First-principles data

Compound & Space group & System & Functional & Remark & Magnetic moment per atom [μB per atom] \\
\hline
MnNa$_{2}$Cl$_{4}$ & Pbam & (010) slab, 11.7 Å film & revPBE & - & 0.7 \\
FePd & R-3m & (11-20) surface, 9.5 Å film & DFT-PBEsol & - & 1.6 \\
Zn$_{2}$EuPAs & P3m1 & - & DFT-PBEsol & - & 1.4 \\
Bi$_{2}$MnTe$_{4}$ & R$\bar{3}$m & two-dimensional structure, 2 layers & r2SCAN+rVV10 & - & 0.7 \\
Co & Fm$\bar{3}$m & (111) slab, 8.1 Å film & DFT-PBE & - & 1.7 \\
TiCoO$_{3}$ & R$\bar{3}$ & (0001) slab, 4.6 Å film & WC & - & 0.6 \\
Ni$_{2}$MnCo$_{3}$Fe$_{2}$ & Pmmm & - & DFT-PBEsol & - & 1.7 \\
PdNi5 & - & (100) film, about 8 Å thick ({110} on the underlying cubic axes), with Co for the outermost Ni & DFT-PBEsol & - & 1.0 \\
NiPS$_{3}$ & C2/m & two-dimensional structure, 1 layer & r2SCAN+rVV10 & not the ground state & 0.4 \\
Al$_{3}$TiO$_{6}$ & R3 & - & DFT-PBEsol & - & 0.1 \\
NiCoRu & P3m1 & - & vdW-DF-cx & - & 0.5 \\
α-VSr$_{2}$O$_{4}$ & I4/mmm & (001) slab, 19.2 Å film & revPBE & - & 0.1 \\